DFT results

a shorted capacitor of tetragonal (P4mm) PbTiO3 (001) between Pt(001) electrodes, 17 cation planes thick, ending in PbO, fcc Pt strained to fit the film, abrupt single-domain model, with Ba in place of all the outermost cations at its top interface by TASK on r2SCAN+rVV10 geometries (remark: not checked against measurements; carriers spilled into the film in r2SCAN+rVV10, so barriers and fields reflect a pinned band edge, not the interface; such voltages were far off in lab checks, mostly with the wrong sign) → built-in voltage (Φ_Bn,top − Φ_Bn,bottom)/q at D = 0 -0.45 V
wurtzite AlN(0001) capacitor with short-circuited Pt(111) electrodes, 8 cation planes thick, fcc Pt strained to fit the film, abrupt single-domain model, with 1/3 N added for each outermost cation at its top interface by PBEsol on r2SCAN+rVV10 geometries (remark: not checked against measurements; an electrode reconstructed; such voltages were far off in lab checks, mostly with the wrong sign) → built-in voltage (Φ_Bn,top − Φ_Bn,bottom)/q at D = 0 -0.64 V
a shorted capacitor of polar (Pca21) Hf0.5Zr0.5O2 (001) between Ta-ended TaN(111) electrodes, 8 cation planes thick, ordered alloy, rock-salt TaN strained to fit the film, abrupt single-domain model, polarization counted from cubic fluorite, with 1/2 O removed for each outermost cation at its top interface by r2SCAN+rVV10 (remark: not checked against measurements; an electrode reconstructed; such voltages were far off in lab checks, mostly with the wrong sign) → built-in voltage (Φ_Bn,top − Φ_Bn,bottom)/q at D = 0 -0.47 V
wurtzite Al0.67Sc0.33N(0001) capacitor with short-circuited Pt(111) electrodes, 8 cation planes thick, ordered alloy with zigzag chains of the rarer cation, fcc Pt strained to fit the film, abrupt single-domain model, with Ru in place of the metal of the electrode's first plane at its top interface by PBEsol on r2SCAN+rVV10 geometries (remark: not checked against measurements; an electrode reconstructed; such voltages were far off in lab checks, mostly with the wrong sign) → built-in voltage (Φ_Bn,top − Φ_Bn,bottom)/q at D = 0 -0.28 V
polar Pca2_1 ZrO2(001) slab between the (110) faces of two tungsten electrodes shorted together, 8 cation planes thick, bcc W strained to fit the film, abrupt single-domain model, polarization counted from cubic fluorite, with 1/2 O added and 1/2 H added for each outermost cation at its top interface by r2SCAN+rVV10 (remark: not checked against measurements; such voltages were far off in lab checks, mostly with the wrong sign) → built-in voltage (Φ_Bn,top − Φ_Bn,bottom)/q at D = 0 -0.33 V
a shorted capacitor of polar (Pca21) Hf0.5Zr0.5O2 (001) between O-ended IrO2(100) electrodes, 8 cation planes thick, ordered alloy, rutile IrO2 strained to fit the film, abrupt single-domain model, polarization counted from cubic fluorite, with 1/2 N added for each outermost cation at its top interface by PBEsol on r2SCAN+rVV10 geometries (remark: not checked against measurements; an electrode reconstructed; such voltages were far off in lab checks, mostly with the wrong sign) → built-in voltage (Φ_Bn,top − Φ_Bn,bottom)/q at D = 0 0.38 V